Computed values

r2SCAN+rVV10 predicts that CoGa2 (P4/mmm) (-2% biaxial strain in the (110) plane) has an electronic DOS in a window of about ±0.2 eV centered on the Fermi energy of 0.497 states/eV per atom, a Fermi velocity averaged over the Fermi surface of 5.611 10⁵ m/s, a polarization-averaged intraband plasma energy of 5.996 eV, a direction-averaged resistivity scaling figure of merit (ρ_0λ) of 9.274 10⁻¹⁶ Ω m², an E_strain of 9.250 meV per atom and a mean in-plane stress σ_∥ (positive = tensile) of -5.274 GPa.
r²SCAN predicts that TaAuAl (P4/nmm) has an electronic DOS in a window of about ±0.2 eV centered on the Fermi energy of 0.438 states/eV per atom, a polarization-averaged intraband plasma energy of 4.697 eV, an ω_p (basal plane) of 5.370 eV, a ħω_p,c of 2.915 eV, a direction-averaged resistivity scaling figure of merit (ρ_0λ) of 13.60 10⁻¹⁶ Ω m² and an in-plane ρλ product of 10.45 10⁻¹⁶ Ω m².